crystal; space group; theory; result
monoclinic Tl₃LaY₂Te₆; No. 12; r²SCAN+rVV10; "number of electrons in occupied 4d states per Y atom 1.8; number of electrons in occupied 5s states per Te atom 1.7; Te 5s-band center vs. VBM (occupied states) -11.03 eV; number of electrons in occupied 5p states per Te atom 4.5; Te 5p-band center vs. VBM (occupied states) -2.52 eV"
2H-YCuO₂; No. 194; r2SCAN; effective mass of electrons 0.83 m_e
tetragonal Sc₁₂MgIn₃; No. 123; r2SCAN; "nearest-neighbour Sc–In distance 3.19 Å; dNN(Sc–Sc) 3.20 Å; nearest-neighbour Sc–Mg distance 3.21 Å"
rhombohedral Ba₅La₃Te₈; No. 166; r²SCAN+rVV10; heat of formation -1.98 eV atom⁻¹
Ni(O2)2(SO4)2; P-1; r²SCAN+rVV10; heat of formation -0.86 eV atom⁻¹
orthorhombic Y₃IrPd₂; No. 65; r2SCAN; "imaginary part of the interband dielectric function at 3 eV 7.0; imaginary part of the interband dielectric function at 5 eV 11"
trigonal CsYCr₂O₈; No. 164; r2SCAN; "average Bader volume of Cs 35.9 Å3; average Bader volume of Y 12.8 Å3; average Bader volume of Cr 7.4 Å3; average Bader volume of O 18.9 Å3"
rhombohedral CuMnF₆; No. 148; r²SCAN+U; heat of formation -2.27 eV atom⁻¹
tetragonal IrCu; No. 129; r2SCAN; "elastic tensor component C11 411 GPa; elastic tensor component C12 181 GPa; elastic tensor component C13 193 GPa; elastic tensor component C33 259 GPa; elastic tensor component C44 145 GPa; elastic tensor component C66 140 GPa"
monoclinic Nb₂VW₂Mo₄; No. 12; r2SCAN; "average Bader volume of Nb 15.3 Å3; average Bader volume of V 11.8 Å3; average Bader volume of W 17.7 Å3; average Bader volume of Mo 16.4 Å3"
C5H7N5O6; P-1; r²SCAN+rVV10; "nearest-neighbour H–O distance 0.97 Å; nearest-neighbour H–N distance 1.03 Å; nearest-neighbour C–H distance 1.07 Å; nearest-neighbour C–O distance 1.23 Å; nearest-neighbour O–N distance 1.24 Å; nearest-neighbour C–N distance 1.32 Å"
tetragonal BaAl₂Se₄; No. 87; r²SCAN+rVV10; effective mass of electrons 0.49 m_e